Calculated properties

Calculations on KLa2FeO6 (space group #148) with PBEsol+DMFT yield a maximum dynamically screened moment of a d shell in the paramagnetic state of 2.879 μB and a largest instantaneous d-shell magnetic moment of 3.142 μB.

Calculations on Cu2CrBr6 (space group R-3) with LDA yield an average DOS within approximately ±0.2 eV of the Fermi level of 0.906 states/eV per atom, an electron spin polarization in an energy window around EF of 69.37 % and a maximum site-projected spin moment of 2.743 μB.

With CAM-B3LYP, we obtain for ZnSiN2 (space group #160) (pressure: 3 GPa) a V/N of 10.3 A^3/atom.

With r2SCAN+D3(BJ), we obtain for HfZr2S5Se (space group P3m1) a theoretical direct band gap of 1.347 eV.

Calculations on ZnCd3SeS2Te (space group Cm) with r²SCAN yield a V/N of 27.0 A^3/atom.

With PET-MAD-S 1.6 (machine-learned potential), we obtain for MgSc3Ir2 (space group #123) a minimum optical phonon frequency ω_min at the Γ point (imaginary modes negative) of 64.69 cm⁻¹.

Calculations on ZrSn3S7Se (space group #156) with LDA yield a V/N of 21.8 A^3/atom.

Calculations on CuAlSnTe4 (space group #82) with GGA-PBEsol yield a Hill shear modulus of 18.10 GPa, a Young's modulus (Voigt–Reuss–Hill average) of 45.46 GPa, a stiffness matrix element C11 of 46.62 GPa, a stiffness matrix element C12 of 23.26 GPa, a stiffness matrix element C13 of 22.98 GPa and a stiffness matrix element C33 of 47.95 GPa.

Calculations on IrAg2Cu3 (space group #10) with GGA-PBEsol yield a formation energy of 0.18 eV/atom.

Calculations on NiCd3O4 (space group #47) with HSE12s yield a V/N of 11.9 A^3/atom.

Calculations on Zr2PdAu3 (space group P4mm) with OFR2 yield a V/N of 18.0 A^3/atom.

With LDA, we obtain for YZnSn2 (space group P4/nmm) (+1% biaxial strain in the (001) plane) an average DOS within approximately ±0.2 eV of the Fermi level of 0.402 states/eV per atom, a ΔE vs. the undeformed cell of 1.987 meV atom⁻¹ and a mean biaxial stress (tension positive) of 1.465 GPa.